DFT results

When ErPtSi in Pnma is calculated with DFT (r2SCAN) (remark: metallic, and in good metals electrons carry most of the heat), the B/G ratio is 2.08, the longitudinal acoustic velocity is 4.51 km/s, the transverse elastic wave velocity vt is 2.44 km/s, the average sound speed v_avg is 2.72 km/s, the ΘD is 309 K and the minimal lattice thermal conductivity (k_min) is 0.76 W m⁻¹ K⁻¹.
When the lithium calcium phosphide LiCaP in Pnma is calculated with DFT (r2SCAN), the B/G ratio is 1.26, the longitudinal acoustic velocity is 6.78 km/s, the transverse elastic wave velocity vt is 4.21 km/s, the average sound speed v_avg is 4.64 km/s, the ΘD is 517 K and the minimal lattice thermal conductivity (k_min) is 1.2 W m⁻¹ K⁻¹.
We ran DFT (r2SCAN) on Sr2Cu4GeSi3 in P-4m2 (remark: metallic, and in good metals electrons carry most of the heat) and found that its B/G ratio is 1.77, its longitudinal acoustic velocity is 5.24 km/s, its transverse elastic wave velocity vt is 2.97 km/s, its average sound speed v_avg is 3.31 km/s, its ΘD is 379 K and its minimal lattice thermal conductivity (k_min) is 0.92 W m⁻¹ K⁻¹.
When the scandium telluride Sc5Te2 in Cmcm is calculated with DFT (r2SCAN) (remark: metallic, and in good metals electrons carry most of the heat), the B/G ratio is 2.14, the longitudinal acoustic velocity is 4.80 km/s, the transverse elastic wave velocity vt is 2.57 km/s, the average sound speed v_avg is 2.88 km/s, the ΘD is 301 K and the minimal lattice thermal conductivity (k_min) is 0.68 W m⁻¹ K⁻¹.